crystal & symmetry & case & functional & remark & ⁹¹Zr isotropic hyperfine coupling constant [MHz] \\
\hline
monoclinic zirconium dioxide & P21/c & nearest-neighbor Sr(Zr)–Ta(Zr) pair, charge 0, spin 1/2, about C1 symmetry, nucleus: Zr with 7 O at 1.98 to 2.47 Å, 2.1 Å from the atom with the most spin & DD-PBE0 on HSE06 geometries & this charge is never the stable one; the isotropic part is numerically unsure by about 3 MHz; the isotropic part lacks core polarization & 13.9 \\